First-principles data

gas-phase dissociative electron attachment e⁻ + RuCpH(CO) → RuH(CO)⁻ + Cp by B2GP-PLYP-D3(BJ)//ωB97X-D3(BJ) (remark: not checked against measurements; a ground state's spin is unsure; spin-contaminated) -> Eth (thermochemical, 0 K) 2.99 eV
otherwise uncovered (001) face of silicon in its 2×1 reconstruction, band of the Ge-H stretch of GeH bonded to three Si (one mode per cell) at the reacting site before the step H* + H* → H2(g) (at the two atoms of one dimer (Si-H and Ge-H)), 2.4 nm² cell by PBEsol (remark: not checked against measurements) -> IR intensity per cell with the field normal to the surface 17 km/mol
(010) 180° DW in polar Pca21-phase Hf0.986Si0.014O2, with the tetragonal pattern kept and the polar layers in register, one random arrangement of 216 sites by PBEsol on r2SCAN+rVV10 geometries (remark: not checked against measurements; the walls aren't all flat; a lower form on the path isn't counted) -> σDW 320 mJ/m²
AlN(0001), with NH2 on three in four of the top Al atoms and NH3 on the rest, etch step *Al + *NH2 + HF(g) → *Al-F + NH3(g) (HF turning NH2 into NH3), 1.00 nm² cell by HSE06-D3(BJ)//r2SCAN+rVV10 (remark: not checked against measurements; a higher saddle may lie on the way; the polar slab has an unscreened field; the saddle covers only a later part of the step) -> activation energy relative to the start of the reaction path 1.62 eV, transition-state energy relative to the separated reactants 0.79 eV
Ga2O3 with an amorphous structure, O atom (bonded to 4 Ga; 2.97 Å from the defect) at an O vacancy (charge +2; the missing O was bonded to 3 Ga; nearest metals Ga at 2.3 Å, Ga at 2.4 Å, Ga at 2.7 Å, Ga at 3.0 Å and Ga at 3.3 Å) by r²SCAN (remark: not checked against measurements; a learned potential made the glass; without the cell's charged background, about 0.2 eV higher per unit of positive charge; with the core hole its sign may differ) -> O 1s BE shift (initial state only) vs. mean O BE of the defect-free film 0.41 eV, O 1s binding energy shift without final-state effects, relative to the same atom in the absence of the defect -0.39 eV
hydroxylated m-ZrO2(-111) at a bridging OH coverage of 4.5 nm⁻², surface Zr atom (bonded to 6 O, and to S of the adsorbate; 1.6 Å below the adsorbate-free surface's top heavy atom) beside intact adsorbed EtSH, coverage 0.75 per nm² by PBEsol ΔSCF on r2SCAN+rVV10 geometries (remark: its lab check passed, but had no case like this; its calibration, in a metal, may not carry over; at best metastable, as a reacted form is lower; less sure for a transition metal in a compound) -> Zr 3d5/2 binding energy (referenced to the vacuum level of the adsorbate-free surface, calibrated to one measured line) 185.54 eV
amorphous In-Ga-Zn-O (In:Ga:Zn = 2:2:1), 28 In atoms, defect-free, quenched sample 1 by LAK on r2SCAN geometries (remark: such values missed their lab check, which had only other elements; a learned potential made the glass) -> all-site mean magnitude of C_Q (e²qQ/h) for ¹¹⁵In 195 MHz, magnitude of the ¹¹⁵In quadrupole coupling constant C_Q averaged over the 12 atoms with 5 O nearest neighbors 207 MHz, magnitude of the ¹¹⁵In quadrupole coupling constant C_Q averaged over the 15 atoms with 6 O nearest neighbors 179 MHz
SiO2 film on the Si(111) substrate in model 2, Si atom (bonded to 4 O at 1.61 to 1.63 Å; 1.4 Å into the amorphous SiO2 from the interface) in a stack by r2SCAN ΔSCF on HSE06 geometries (remark: atoms' shifts narrowly missed their lab check; one small model of the interface; the frozen core made Si's shifts 12% too large in test molecules; includes this model's interface dipole) -> EB − ⟨EB⟩ for Si 2p (average taken inside the Si layer) 3.59 eV
zincblende indium monoarsenide [F-43m], Si at an interstitial site (Si_i), charge +2 by r2SCAN + T-matrix (remark: not checked against measurements; the defect's scattering is probably a little low; a weak resonance can come from the cell's size; the host's gap nearly or wholly closes in this functional) -> ν_res for phonon scattering 2.8 THz
pristine Ru(0001), reaction OctPO3H2 → C8H18O3P* + H* (by C-H scission; OctPO3H2 = octylphosphonic acid), 1.57 nm² cell by optB88-vdW//r2SCAN+rVV10 (remark: not checked against measurements) -> reaction energy from the separated reactants to the adsorbed products, with the surface annealed -2.22 eV
reaction Ni(cyclo[CCHCHCHCH])(CH2CHCH2)* → Ni(CH2CHCH2)* + cyclo[CCHCHCHCH]* on Ni-terminated δ-Ni2Si(100) (axes b < a < c) by r2SCAN+rVV10//rev-vdW-DF2 (remark: this method puts whole depositions too far uphill) -> ΔE_rxn (species adsorbed separately) 0.27 eV
pair of neutral Sb and Tl atoms in vacuum, lowest electronic state found, classical scattering by the repulsive part of the potential, by centre-of-mass energy by scalar-relativistic LDA (remark: not checked against measurements) -> cross section for momentum transfer at an energy of 100 eV 5.81 Å², cross section for momentum transfer at an energy of 300 eV 3.89 Å², cross section for momentum transfer at an energy of 1000 eV 2.28 Å², cross section for momentum transfer at an energy of 3000 eV 1.28 Å²